GeHf3O8 in #115 by PBE -> calculated band gap 4.49 eV
T2-MgAl2C2 in P-3m1, (10-11) surface, 5.2 Å film by PBE -> surface energy 1.43 J/m2